Computed values

Calculations on TiTa2W3 (space group P2/m) (-1.2% biaxial strain in the (100) plane) with DFT (PBE) yield a cell volume per atom of 17 Å³/atom.
Calculations on NiPdCoMn (space group Pmm2) ((010) plane strained biaxially by +2%) with DFT (PBEsol) yield a distance from manganese to the furthest atom in its first coordination sphere of 2.871 Å and a strain component in the direction normal to (010) of -2.456 %.
Calculations on In2Ge2O7 (space group Fd-3m) (+2.4% biaxial strain in the (001) plane) with HSE06@PBE yield a calculated band-gap energy of 2.6 eV. In experiments on unstrained In2Ge2O7 (C2/m), the band gap is 4.43 eV.
With r2SCAN meta-GGA, we obtain for SnPbBa2O6 (space group P4/mmm) an enthalpy of formation of -2.2 eV/atom.
Calculations on YAgCs2Cl6 (space group Fm-3m) (biaxially strained by +2% in the (001) plane, cell otherwise fixed) with DFT (PBEsol) yield a frequency of the lowest Γ-point optical mode (negative values denote imaginary frequencies) of 12.58 cm^-1, an orientationally averaged electronic relative permittivity ε_r,∞ of 3.227, an orientationally averaged refractive index in the long-wavelength limit of 1.796 and an extraordinary minus ordinary refractive index of 0.011.
Calculations on NbTiN2 (space group P4/mmm) (uniaxially strained by -0.5% along [001]) with rev-vdW-DF2 yield a cell volume per atom of 10 Å³/atom.
Calculations on Ni2PtRuZr2Si4 (space group C222) with r2SCAN meta-GGA yield a cell volume per atom of 15 Å³/atom.
Calculations on Ba2SnTiO6 (space group P4/mmm) (+1% biaxial strain in the (110) plane) with PBE0 yield a calculated band-gap energy of 4.0 eV.
With DFT (PBE), we obtain for Mn6InGaC2 (space group P4/mmm) (-3% biaxial strain in the (001) plane) (remark: doubtful) a strain energy of 34.19 meV atom⁻¹.
With DFT (PBE), we obtain for Zn2CdO3 (space group C2) an enthalpy of formation of -1.3 eV/atom.
Calculations on Li2YInO4 (space group I-4m2) with GW (G0W0 from PBE) yield a calculated lowest direct band-gap energy E_dir of 4.599 eV.
Calculations on AlGa5As6 (space group Cm) ((001) plane strained biaxially by -1%) with GFN1-xTB (tight binding) yield a cell volume per atom of 23 Å³/atom.